Computed values

Formula & Space group & Case & Theory & Remark & Result \\
\hline
tetragonal C$_5$PbSi$_4$ & #119 & - & r²SCAN & - & electron effective mass 0.32 m0 \\
cubic CoFeSiV & #216 & - & MACE-MPA-0 (machine-learned potential) & - & formation energy per atom -0.45 eV/atom \\
trigonal PtS$_2$Se$_2$Ti & #164 & 6 GPa & GFN1-xTB (tight binding) & doubtful: it relaxed to a cell whose proportions differ from the given one's by over 8% & average volume per atom 16.5 Å^3/atom \\
YZrAg2 & Amm2 & - & r2SCAN+SOC & doubtful: it includes the strain energy of another functional's geometry & formation energy per atom -0.08 eV/atom \\
orthorhombic ordered Cs$_{0.5}$Na$_{0.5}$MgAs$_{0.5}$P$_{0.5}$ & #44 & - & PBEsol & doubtful & ⟨ε$_∞$⟩ 7.115; mean long-wavelength refractive index 2.667 \\
tetragonal LaLiOS & #129 & - & HSE06+BSE & - & refractive index at λ = 589 nm from the Bethe–Salpeter equation 2.394 \\
tetragonal ordered Mg$_{0.2}$Zn$_{0.8}$Se & #82 & - & LDA & without LO-TO splitting & highest-frequency Γ mode without LO–TO splitting 299 cm⁻¹ \\
cubic CuRhScZr & #216 & - & HISS & - & wavenumber of the lowest-lying optical phonon at the Brillouin zone centre (negative if imaginary) 76.53 cm⁻¹ \\
ZrTi2SnS8 & P2/m & - & rVV10 & - & wavenumber of the lowest-lying optical phonon at the Brillouin zone centre (negative if imaginary) -103.4 cm⁻¹ \\
rhombohedral CdPb$_6$STe$_6$ & #160 & biaxially strained by +1.5% in the (0001) plane, cell otherwise fixed & HSE06 & - & calculated band-gap energy 1.07 eV \\
CuGaSTe & I212121 & - & PET-OMAD-S (machine-learned potential) & without LO-TO splitting & highest-frequency Γ mode without LO–TO splitting 295 cm⁻¹ \\
trigonal ordered Cd$_{0.125}$Mg$_{0.875}$O & #156 & - & r2SCAN+D3(BJ) & - & average volume per atom 12.2 Å^3/atom \\
tetragonal CuIn$_3$Y & #107 & - & PET-MAD-S 1.6 (machine-learned potential) & - & average volume per atom 22.6 Å^3/atom \\
cubic AlLaYZn & #216 & - & HISS & - & average volume per atom 25.5 Å^3/atom \\
trigonal AlAs$_2$B$_3$P$_2$ & #156 & +1% (0001) biaxial strain & HSE06 & without LO-TO splitting & highest-frequency Γ mode without LO–TO splitting 769 cm⁻¹ \\
TiSiN2O & Cc & - & HSE06+BSE & - & binding energy E$_{bind}$ of the lowest momentum-direct exciton 0.775 eV; lowest dipole-allowed exciton energy 2.995 eV; refractive index at λ = 589 nm from the Bethe–Salpeter equation 2.292 \\
Mo3Al5 & Cmmm & - & r²SCAN & - & near-Fermi-level density of states (DOS, window half-width ≈ 0.2 eV) 0.615 states/eV per atom; Hill-averaged shear modulus G$_H$ 78.68 GPa; aggregate Young's modulus Y (VRH) 204.3 GPa; ν (Hill average) 0.298; polycrystalline P-wave velocity 6.836 km s⁻¹; polycrystalline shear wave velocity 3.665 km s⁻¹ \\
tetragonal ordered NaBa$_{0.5}$Sr$_{0.5}$As & #115 & - & HSE06 & - & electron effective mass 0.20 m0 \\
HfTeH2 & R3m & - & LDA & - & elastic stiffness c44 47.71 GPa; ν (Hill average) 0.237; polycrystalline P-wave velocity 4.527 km s⁻¹; polycrystalline shear wave velocity 2.657 km s⁻¹; Debye temperature derived from elastic moduli 371.7 K \\
rhombohedral LiS$_2$Y & #160 & - & r²SCAN & - & formation energy per atom -2.07 eV/atom \\
HfZr3Ni2Ga6 & R3m & - & r²SCAN & - & mass density 8.544 g/cm^3; average nearest-neighbor distance 2.671 Å; a-axis length 5.208 Å; c-axis length 24.52 Å; average bond length from Hf to its 16 closest atoms 3.046 Å; average bond length from Zr to its 16 closest atoms 3.049 Å \\
tetragonal AgCuGeHgSe$_4$ & #82 & biaxially strained by +1% in the (100) plane, cell otherwise fixed & r²SCAN & - & strain energy 1.838 meV/atom; mean in-plane normal stress in the tension-positive convention 1.162 GPa \\
tetragonal Au$_2$Ge$_2$Y & #139 & - & r²SCAN & without LO-TO splitting & highest-frequency Γ mode without LO–TO splitting 285 cm⁻¹ \\
cubic Co$_3$NPt & #221 & -2% (001) biaxial strain & r²SCAN & - & net magnetic moment μ 1.10 Bohr magnetons per atom \\
orthorhombic CuLuOS & #67 & - & PBEsol & without LO-TO splitting & highest-frequency Γ mode without LO–TO splitting 567 cm⁻¹ \\
Zr4AuCu & I422 & - & r²SCAN & - & wavenumber of the lowest-lying optical phonon at the Brillouin zone centre (negative if imaginary) 82.08 cm⁻¹ \\
orthorhombic Pd$_2$Pt & #63 & [001] axis strained uniaxially by -3% & PBEsol & - & average volume per atom 14.6 Å^3/atom \\
rhombohedral Co$_3$IrZr$_2$ & #166 & - & PET-OMat-S (machine-learned potential) & - & elastic stiffness c44 86.78 GPa; ν (Hill average) 0.301; polycrystalline P-wave velocity 5.261 km s⁻¹; polycrystalline shear wave velocity 2.808 km s⁻¹; Debye temperature derived from elastic moduli 382.5 K \\
tetragonal Bi$_2$Na$_2$O$_2$SSe & #99 & [001] axis strained uniaxially by -0.75% & r2SCAN+D4 & - & calculated lowest direct bandgap 1.706 eV \\
MnFeInGa & Pmmm & -1% biaxial strain in the (010) plane & HSE06 & - & near-Fermi-level density of states (DOS, window half-width ≈ 0.2 eV) 0.273 states/eV per atom; spin polarization near the Fermi level 4.38 %; maximum atom-resolved spin moment 4.185 Bohr magnetons; strain energy 1.933 meV/atom; mean in-plane normal stress in the tension-positive convention -2.055 GPa \\
monoclinic F$_8$Pb$_2$Ti & #12 & - & HSE06 & - & calculated lowest direct bandgap 4.421 eV \\
monoclinic ordered CuGaSe$_{0.5}$S$_{1.5}$ & #5 & - & PET-OMAD-S (machine-learned potential) & - & polycrystalline shear wave velocity 2.587 km s⁻¹; Debye temperature derived from elastic moduli 323.2 K \\